We ran HSE06 on La(CN2)F (Cmcm, #63) and found that its calculated minimum direct energy gap is 3.98 eV, its ρ is 4.96 g/cm³ and its E_hull (compound itself excluded from the hull) is -5 meV/atom. We ran r2SCAN on Rb2MgSiO4 (I-4) and found that its calculated minimum direct energy gap is 4.72 eV. When NbSeBr (R3m, #160) is calculated with HSE06+D3, the calculated minimum direct energy gap is 1.89 eV and the ρ is 6.74 g/cm³. When SrCaNF (F-43m, #216) is calculated with HSE06, the calculated minimum direct energy gap is 2.63 eV.